P1 Pt1 Y1 in P6_3/mmc; r2SCAN meta-GGA; formation energy per atom: -1.5 eV per atom
Ca1 Cr2 La1 O6 in Pmn2_1; r2SCAN+U; average atomic basin volume of calcium from Bader analysis: 11.4 Å³; average atomic basin volume of lanthanum from Bader analysis: 16.7 Å³; average atomic basin volume of chromium from Bader analysis: 7.0 Å³; average atomic basin volume of oxygen from Bader analysis: 11.6 Å³
HfSnBi in P4/nmm; r2SCAN+rVV10; formation energy per atom: -0.3 eV per atom
C12H28N4O2P2 in P-1; r2SCAN+rVV10; O 2p electron count per atom (filled states): 5.0; VBM-referenced center of mass of the occupied O 2p partial DOS: -2.50 eV; N 2p electron count per atom (filled states): 3.5; VBM-referenced center of mass of the occupied N 2p partial DOS: -3.93 eV